Computed values

Calculations on the reaction O-H* + SnCl4 → O-SnCl3* + HCl on methylated a-SiO2 representing SiOCH, with surface densities of 2.8 nm⁻² for Si-CH3 and 1.4 nm⁻² for OH (1.45 nm² cell, gas at 10 Pa) with transition-state theory on ωB97M-V//r²SCAN+rVV10 (remark: not checked against measurements; one patch of a glass that a learned potential made; the slab may have a lower form) yield an Arrhenius activation energy for product desorption into the gas phase at 250 °C of 0.23 eV and a lg(k_des/s⁻¹) for gaseous product desorption, T = 250 °C of 12.3.